{"compound": "bare NiSi (010) substrate (Pnma axes, b < a, c)", "system": "surface Ni atom (bonded to 4 Si, and to 2 C of the adsorbate; 0.2 Å above the adsorbate-free surface's top heavy atom) beside intact adsorbed benzene, areal coverage of 0.89 per square nanometer", "method": "PBEsol ΔSCF on r²SCAN+rVV10 geometries", "remark": "its lab check passed, but had no case like this; the thin slab distorts; the surface is metastable, as it has a lower form; its calibration, in a metal, may not carry over", "core-level Ni 2p3/2 binding energy (from the Fermi level, calibrated to one measured line) [eV]": 853.13}
{"compound": "bare NiAl(110)", "system": "surface Ni atom (bonded to H, 6 Al and 4 Ni, and to Ge of the adsorbate; level with the adsorbate-free surface's top heavy atom; one of 2 alike) beside reacted GeH4 (split into GeH3 (on Ni) and H (on Ni)), coverage 1.08 per nm²", "method": "RPBE ΔSCF on r²SCAN+rVV10 geometries", "remark": "its lab check passed, but had no case like this; other products may be lower", "core-level Ni 2p3/2 binding energy (from the Fermi level, calibrated to one measured line) [eV]": 853.00, "core-level Ni 2p3/2 binding-energy shift (relative to the substrate's own line) [eV]": 0.13}